Simulation summary

r²SCAN gives Cd5Hg7S10Se2 (Pm) a mixing energy relative to Cd6S5Se and Hg6S5Se in the R3m structure of 3.138 meV/atom.